LAK on r2SCAN geometries gives an In atom (neighbours O at 2.10, 2.14, 2.15 and 2.24 Å; nearest metal Zn at 3.09 Å; 2.32 Å from the defect) with the most spin in its sphere at an O vacancy (charge +1; the missing O was bonded to 1 In, 1 Ga and 1 Zn; nearest metals In at 2.3 Å, Zn at 2.6 Å, Zn at 2.8 Å, Ga at 2.9 Å and In at 3.1 Å) in InGaZnO4 (amorphous, low density, 5.24 g/cm³) (remark: not checked against measurements; a learned potential made the glass; it may ionize in a larger cell; the isotropic part lacks core polarization; this form is never the stable one in HSE06) a Fermi contact term for ¹¹⁵In of 5233 MHz, an A_min(¹¹⁵In) (hyperfine principal value of smallest magnitude) of 5160 MHz, a middle eigenvalue of the In-115 hyperfine matrix (ordered by magnitude) of 5169 MHz and a principal hyperfine parameter Aii of ¹¹⁵In (largest in magnitude) of 5370 MHz.

r²SCAN gives an interstitial O atom at the 48.9° asymmetric Σ51 grain boundary (1 -4 0)/(-10 -2 7) of bcc Mo (site ranked 2 of 121 from the most stable by a learned potential, 0.81 solute atoms per nm²) (remark: not checked against measurements) a segregation energy relative to the most stable bulk Mo site (negative = bound) of -2.71 eV.

RPBE gives Zn at the (10-11)[1-210] symmetric tilt grain boundary in hcp Ru (one solute atom per 0.66 nm²) (remark: only its sign in r2SCAN was checked against measurements) a Rice-Wang strengthening energy per solute atom (positive = strengthening, negative = embrittling), solute in its most stable site on either fracture surface of -0.96 eV.

r2SCAN+rVV10 gives the ligand transfer F* + BCl3 → Cl* + BFCl2, which hands Cl to a top Si atom (originally bonded to 3 O and 1 F) on am-SiO2 with 4.1 F per nm² of surface (1.45 nm² cell) (remark: one patch of a glass that a learned potential made) a ZPE correction to the activation energy from the adsorbed state of -0.01 eV, a ZPE correction to the transition-state energy (vs. separated reactants) of 0.00 eV, a zero-point energy contribution to the adsorption energy prior to reaction of 0.02 eV and a ZPE correction to the reaction energy (separated reactants → separated products) of 0.00 eV.

r2SCAN + T-matrix and Boltzmann transport gives a Sc atom occupying a Hf lattice site (Sc_Hf) in monoclinic HfO2 (P21/c, No. 14) (charge -1, no free-carrier scattering, averaged over directions) (remark: this method missed its lab check on dopants that give free carriers; the defect's scattering is probably a little low; the host's anharmonic force constants fit less well than usual) a critical defect concentration for a 10% drop in κL at 300 K of 1.7e+20 per cm³.

r2SCAN+rVV10 predicts that an O atom (in C3H9HfO3; bonded to C and Hf; one of 3 alike) of the adsorbed product of the step N-H* + Hf(OMe)4 → N-Hf(OMe)3* + MeOH on β-Si3N4(0001) with 6.0 NH2 and 6.0 NH per nm² (coverage 0.67 per nm²) (remark: the product may have lower forms) has a length of the O–C bond of 1.39 Å, a length of the O–Hf bond of 2.04 Å and a height relative to the topmost heavy atom of the surface before adsorption of 1.8 Å.

rev-vdW-DF2 gives the band of the symmetric Ge-Si stretch of SiH2 bonded to two Ge (one mode per cell) at the reacting site after the step SiH2(g) → SiH2* (at neighbouring atoms of two dimers in one row (bare Ge and bare Ge)) on bare Si(001)-2×1 (2.4 nm² cell) (remark: not checked against measurements; the product may have lower forms; less sure, as it couples to atoms that were held) an infrared intensity per cell for polarization perpendicular to the surface of 0.2 km/mol.

optB88-vdW//rev-vdW-DF2 predicts that adsorbed CH3 on the Ru/Si-terminated (110) surface of CsCl-type RuSi (0.97 nm² cell) (remark: not checked against measurements; the surface itself rearranges; at best metastable in rev-vdW-DF2; a forced packing, past saturation) has a coverage-averaged adsorption energy at 13.4/nm², per adsorbate, negative when stable of -0.95 eV.

HSE06 on r2SCAN+rVV10 geometries predicts that Zn/Ta co-substituted AlN in the layered hexagonal phase, kept flat, with cation-site fractions of 25% and 12.5%, respectively (stress-free, one quasi-random Al30Zn12Ta6N48 cell) (remark: not checked against measurements) has a valence-band-edge shift from the wurtzite phase, referenced to the anions of -0.08 eV and a conduction-band offset relative to the wurtzite phase, aligned at the anions of -0.53 eV.

HSE predicts that H in an interstitial position paired with a P atom occupying a Si lattice site (H_i–P_Si) in 4H-SiC (on the hexagonal site of Si, net spin 0 μB at charge +2 and 1 μB at charge +1, in a metastable form at charge +2) (remark: one charge is never the lowest (negative U); the pair isn't bound at some charges) has a generalised configuration coordinate offset ΔQ between the +2 and +1 charge states of 4.11 amu^½ Å and a largest atomic displacement between the +2 and +1 charge states of 1.38 Å.

ωB97M-V//ωB97X-D3(BJ) predicts that the gas-phase ion-pair formation e⁻ + F2 → F⁺ + F⁻ + e⁻ (parent molecule: fluorine) (remark: not checked against measurements) has a thermochemical threshold at 0 K of 15.64 eV.

harmonic transition-state theory on rev-vdW-DF2 predicts that the reaction Al(Me-amd)(C2H5)* → Al(C2H5)* + Me-amd* on Al-terminated RuAl(100) (Me-amd: N,N'-dimethylacetamidinate) (remark: this method missed its lab check on barriers) has a log10 of the forward rate coefficient in s⁻¹ at 200 °C of 6.4, a log10 of the forward rate coefficient in s⁻¹ at 300 °C of 7.8, a log10 of the forward rate coefficient in s⁻¹ at 400 °C of 8.8 and a log10(k_rev/s⁻¹) at 300 °C, per site at unit coverages of 9.4.